Simulation summary

ωB97M-V/SMD//B3LYP-D4 gives the third transition state of the Si-O cleavage reaction in the aqueous etching of SiO₂ by H₃PO₄ (modeled with the Si(OSiH₃)(OH)₂-OSiH₃ cluster) (2 further explicit waters, etchant at 1 mol/L, associative path; at this point: Si-O breaks) a Si-O Wiberg bond order (bond to the leaving group) of 0.18, an intrinsic atomic orbital charge on the central Si of 1.92 e and an intrinsic atomic orbital charge on the leaving O of -0.88 e.
r²SCAN ΔSCF predicts that the Hf_Zr-Ca_Zr associate in monoclinic O₂Zr (charge -2, atom: O with 2 Zr at 2.11 to 2.19 Å, 1 Hf at 2.14 Å and 1 Ca at 2.29 Å, 2.1 Å from the defect) (remark: such values missed their lab check) has a core-level O 1s binding-energy shift (relative to the same site in the perfect crystal) of -0.62 eV, a core-level O 1s binding-energy shift (relative to the mean over O's sites in the perfect crystal) of -0.40 eV, an initial-state part of the O 1s shift (relative to the same site in the perfect crystal) of -0.72 eV and a final-state (screening) part of the O 1s shift (relative to the same site in the perfect crystal) of 0.10 eV.
r2SCAN gives CSi (#216) (pure shear stress on the (110) plane in the [11̄0] direction) a strain energy (at 21% shear strain) of 189.9 meV/atom, a strain energy (at 24.5% shear strain) of 255.1 meV/atom, a strain energy (at 28% shear strain) of 329.1 meV/atom, a strain energy (at 31.5% shear strain) of 412.1 meV/atom, a strain energy (at 35% shear strain) of 504.2 meV/atom and a strain energy (at 38.5% shear strain) of 603.2 meV/atom.
r²SCAN+rVV10 on rescaled r²SCAN geometries predicts that He trapped at a vacancy of Ni in Ni2Si (Pnma) (the lowest of the inequivalent Ni sites, He next to 5 Si and 8 Ni, including the vacancy's formation, He taken from He gas, removed Ni referred to the pure element) (remark: not checked against measurements) has a solution energy (without zero-point energy) of 3.07 eV and a solution energy (with zero-point energy from r2SCAN) of 3.18 eV.